First-principles data

rev-vdW-DF2 gives the conversion of adsorbed CH<sub>2</sub>C(CH<sub>2</sub>)O and adsorbed oxygen into adsorbed CH<sub>2</sub>C(CH)O and adsorbed OH on Ru(10-15) a r(C···H) of the scissile bond in the transition structure of 1.55 angstrom, a H···O distance in the TS geometry (bond making) of 1.16 angstrom, a TS imaginary mode frequency with a frozen slab (absolute value) of 1229 1/cm, a q<sub>ads</sub>(TS), net Bader charge of -1.42 e and a ΔE<sub>ZPE</sub>‡ for the forward reaction of -0.20 eV.
rev-vdW-DF2 predicts that the conversion of adsorbed CH<sub>2</sub>CH and adsorbed oxygen into adsorbed C<sub>2</sub>H<sub>2</sub> and adsorbed OH on Mo(110) (remark: a lower path, on which other bonds change too, may exist) has a r(C···H) of the scissile bond in the transition structure of 1.61 angstrom, a H···O distance in the TS geometry (bond making) of 1.39 angstrom, a TS imaginary mode frequency with a frozen slab (absolute value) of 1485 1/cm, a q<sub>ads</sub>(TS), net Bader charge of -1.95 e and a ΔE<sub>ZPE</sub>‡ for the forward reaction of -0.12 eV.
rev-vdW-DF2 predicts that the reaction Rh(EtCp)(chd)* → Rh(cyclo[CH2CHCHCHCHCH])(EtCp)* + H* on Rh(211) (chd: 1,3-cyclohexadiene) (remark: further bonds break past the saddle) has a r(C···H) of the scissile bond in the transition structure of 1.51 angstrom, a TS imaginary mode frequency with a frozen slab (absolute value) of 891 1/cm, a q<sub>ads</sub>(TS), net Bader charge of -0.24 e and a ΔE<sub>ZPE</sub>‡ for the forward reaction of -0.16 eV.
rev-vdW-DF2 predicts that the reaction CH2CH(CH)O* → CHCH(CH)O* + H* on Ir(211) has a r(C···H) of the scissile bond in the transition structure of 1.42 angstrom, a TS imaginary mode frequency with a frozen slab (absolute value) of 587 1/cm, a q<sub>ads</sub>(TS), net Bader charge of -0.69 e and a ΔE<sub>ZPE</sub>‡ for the forward reaction of -0.15 eV.